| compound | symmetry | functional | polycrystalline shear modulus in the Voigt-Reuss-Hill approximation [GPa] | Hill-averaged Young's modulus [GPa] | νH | aggregate compressional wave velocity VP [km s⁻¹] | transverse sound velocity vt of the polycrystalline aggregate [km s⁻¹] | Debye temperature (elastic) [K] |
|---|---|---|---|---|---|---|---|---|
| Ta3Nb8 | C2/m | PET-OMat-S (machine-learned potential) | 13.53 | 39.55 | 0.462 | 4.235 | 1.129 | 145.6 |